First-principles data

[PBE0-D3(BJ) on r2SCAN+rVV10 geometries] Hf₂Si₂O₅N₂ with an amorphous structure, reaction Si-O + H2O → Si-OH + H-O of one molecule with one Si-O bond, at a representative 1.59 Å Si–O bond, attacked Si coordinated by 4 O, leaving O by 1 Si and 1 Hf, Si–O–Hf angle 129° (remark: a learned potential made the glass; the attacked bond doesn't fully break): theoretical supercell bandgap at the Γ point in the transition state = 5.26 eV, theoretical band gap Eg of the simulation cell (Γ point, product) = 5.29 eV
[DFT-r2SCAN] theta-Al₂O₃, Hf_Al center, ground-state configuration in each charge state (remark: not checked against measurements): defect relaxation volume for q = 0 = 11.8 Å³
[HSE06 (partly with r2SCAN force constants) + T-matrix and Boltzmann transport] beta-Si₃N₄, Feᵢ center, orientation-averaged, defect charge +1, spin moment 3 μB, concentration 1·10²⁰ cm⁻³, neglecting scattering by free electrons and holes (remark: the same calculation in r2SCAN missed its lab check on dopants that give free carriers; the defect's scattering is probably a little low; leaves out scattering by the defect's spin or reorientation; this method makes the pure crystal's conductivity far too high): LTC at room temperature with a 20 nm boundary MFP = 23.7 W/mK, LTC at room temperature with a 100 nm boundary MFP = 57.8 W/mK, LTC at room temperature with a 1000 nm boundary MFP = 106 W/mK
[HSE06+rVV10 on r2SCAN+rVV10 geometries] single Bi atom on free-standing ML 1H-MoTe₂ with one empty Te column (remark: the same calculation in r2SCAN+rVV10 missed its lab check): binding energy at the most stable site, relative to the free atom (positive = bound) = 3.26 eV, ΔETS for atom permeation, referenced to the gas-phase atom = -3.06 eV, ΔE at the most stable site, relative to an adatom on the defect-free sheet = -2.79 eV, transition-state energy for passing through the sheet, relative to an adatom on the pristine sheet = -2.59 eV
[transition-state theory on rev-vdW-DF2//r2SCAN+rVV10] a-SiO₂ slab with 4.1 surface OH per nm², reaction Mo(cht)(CO)3 → Mo(cht)(CO)2* + CO (Mo(cht)(CO)3 = tricarbonyl(cycloheptatriene)molybdenum) at a full inhibitor layer of trimethoxy(propyl)silane (bound by Si(nPr)(OMe)3 + H* → SiC5H13O2* + CH4O; 2.8 per nm²), 1.45 nm² supercell, gas pressure 10 Pa (remark: not checked against measurements; a structure isn't fully relaxed; from a constrained structure, not a true saddle; one patch of a glass that a learned potential made; the slab has a lower form; with estimated vibrations): log10 of the surface reaction rate constant relative to the adsorbed state, k in s⁻¹, T = 250 °C = -35.9
[PBE0-D3(BJ)//ωB97X-D3(BJ)] the gas-phase dissociative ionization e⁻ + ScCl → Sc + Cl⁺ + 2 e⁻ (remark: not checked against measurements; a ground state's spin is unsure): reaction threshold energy from thermochemistry at 0 K = 17.62 eV
[r2SCAN+rVV10] isolated HfO₂(111) slab of 5 cation planes constructed from the rhombohedral R3 phase, positive termination with F⁻ attached, negative termination with O substituted by F, 1 of each per 44 Å² in-plane cell, indices in the 5.1 × 5.1 × 5.1 Å basis (remark: not checked against measurements; it may have no barrier to the lower form; only metastable): effective coordination number (ECoN) of cation layer 1 from the positive polar face = 5.9, effective coordination number (ECoN) of cation layer 2 from the positive polar face = 6.8, effective coordination number (ECoN) of cation layer 3 from the positive polar face = 6.7, effective coordination number (ECoN) of cation layer 4 from the positive polar face = 6.8, effective coordination number (ECoN) of cation layer 5 from the positive polar face = 6.0
[DFT-HSE06] HfZrO₄ (#7), Hᵢ–Vac_O pair, polar orthorhombic phase, Hf and Zr in alternate (001) planes, charge -2, spin 1/2, on the O site with 1 Hf and 2 Zr at a mean 2.11 Å, about C1 symmetry, nucleus: Zr with 1 H at 1.99 Å and 6 O at 2.12 to 2.48 Å, with the most spin: local spin population from Voronoi analysis = 0.367 electrons, net s-electron spin within the atom's projector augmented-wave sphere = 0.038 electrons, Np↑ − Np↓ in the atom's PAW sphere = 0.004 electrons, atomic d spin population ρd (PAW sphere) = 0.240 electrons, f-orbital spin population in the atom's PAW sphere = 0.001 electrons
[LC-ωPBE-D3(BJ)/SMD//B3LYP-D4 with no outer waters] reaction [Hf(OH)₄(H₂O)₂] + HF ⇌ [HfF(OH)₃(H₂O)₂] + H₂O in aqueous solution (remark: not checked against measurements, and ωB97M-V/SMD's mean absolute error on binding constants is 8.1 log units): log_10 K (25 °C) = 12.7
[scalar-relativistic Hartree-Fock] isolated system of one neutral hydrogen atom and one neutral rhodium atom, state: lowest found, energy reference: free atoms (remark: not checked against measurements): interaction energy at a separation of 0.05 Å = 8507.1 eV, interaction energy at a separation of 0.07 Å = 5318.6 eV, interaction energy at a separation of 0.1 Å = 3102.9 eV, interaction energy at a separation of 0.125 Å = 2146.5 eV, interaction energy at a separation of 0.15 Å = 1556.8 eV, interaction energy at a separation of 0.2 Å = 912.8 eV
[LAK + Boltzmann transport with a constant relaxation time] AuCu3-type YPd₃, r2SCAN-optimized geometry (remark: the same calculation in r2SCAN missed its lab check on Hall coefficients for a constant mean free path): 295 K ordinary Hall coeff. (low field, − for electrons, + for holes) = 1.04 ×10⁻¹⁰ m³/C
[DFT-HSE06] B substitutional at the Se site of freestanding single-layer 1T-PtSe₂: stable charge state at midgap Fermi level = -1 e, maximum stable charge state = 1 e, minimum stable defect charge q_min = -1 e
[r2SCAN+rVV10//rev-vdW-DF2] 1:2 reaction of gaseous RhCl(PF₃)₂ and Al(CH₃)₃ yielding one formula unit of solid RhAl plus Al(CH₃)₂Cl(g), 2 PF₃(g) and 4 CH₃(g) (remark: this method missed its lab check, putting depositions too far uphill): electronic energy of reaction = 3.29 eV, free energy change of the reaction at 200 °C, 1 bar of each gas = 0.27 eV, free energy change of the reaction at 300 °C, 1 bar of each gas = -0.26 eV, free energy change of the reaction at 400 °C, 1 bar of each gas = -0.79 eV
[LAK with a full core hole on r2SCAN geometries] amorphous In-Ga-Zn oxide (In:Ga:Zn = 5:1:6), O atom (neighbours Zn at 1.96 Å (which has 4 O), Zn at 2.06 Å (5 O), Zn at 2.10 Å (5 O), In at 2.15 Å (6 O)), defect-free, quenched sample 1, 1 eV broadening, energy scale calibrated to ZnO's measured peak (remark: not checked against measurements; a learned potential made the glass): cross section at the 1st of 2 maxima in the O K-edge NEXAFS spectrum = 0.87 Mb, O K-edge XAS peak cross-section (peak 2 of 2) = 0.82 Mb
[a collision-limit estimate on PBE0-D3(BJ)] gas-phase reaction GaMe3(thf) → GaMe3 + THF, thf: tetrahydrofuran (remark: not checked against measurements; at the collision or kT/h limit): log10 of an upper bound on the high-pressure rate constant in s⁻¹ at 300 °C = 13.1
[RPBE//PBE0-D3(BJ)] the gas-phase reaction CH2CHCHCCH2 → CH2CHCCCH2 + H (remark: not checked against measurements): enthalpy of reaction at 298 K = 327.8 kJ mol⁻¹